Computed values

the reaction CH2NH* → CH2N* + H* on Rh(111) / rev-vdW-DF2 (remark: this method missed its lab check) / Ea from the adsorbed reactant: 1.01 eV / transition-state energy referenced to the vapour-phase reactant: -0.70 eV